First-principles data

Compound & Symmetry & Functional & Onset of direct absorption at 1 per μm [eV] & Calculated onset above band gap [eV] & Onset of direct absorption at 10 per μm [eV] & Direct absorption at 589 nm [per μm] & Efficiency of an ideal solar cell 0.5 μm thick by direct absorption [%] \\
\hline
Li2HgZrF8 & I-4 & r2SCAN shifted to the HSE06 gap & 6.43 & 0.30 & 7.02 & 0.00 & 0.0 \\